Simulation summary

1. rutile SnO2 (P42/mnm), F on O's site next to Ga on Sn's site, charge +1, spin 1/2, about Cs symmetry, nucleus: Sn with 6 O at 2.05 to 2.10 Å, 4.71 Å from the atom with the most spin, mean of 2 alike: HSE06 hybrid DFT (remark: the isotropic part lacks core polarization) isotropic ¹¹⁹Sn hyperfine coupling a 19.9 MHz, axial ¹¹⁹Sn hyperfine coupling b (A∥ = a + 2b) -1.25 MHz